Formula & Symmetry & System & Method & Result \\
\hline
Li$_{10}$Zn$_{4}$O$_{9}$ & #137 & T = 300 K & DFT-r2SCAN & κ$_{lat}$ (a axis) 5.1 W/(m·K); lattice thermal conductivity κ$_{l}$ in the b direction 5.1 W/(m·K); lattice thermal conductivity along [001] 6.8 W/(m·K) \\
MgAl$_{2}$GeN$_{4}$ & #121 & - & DFT-r2SCAN & dominant Raman mode frequency 736 cm⁻¹; strongest Raman peak area as % of total spectral area 46; Raman scattering efficiency of the most intense mode 89 ×10⁻⁹ per cm per sr; spectrally integrated Raman efficiency (all bands) 190 ×10⁻⁹ per cm per sr; average high-frequency dielectric constant ε$_{∞}$ 4.49 \\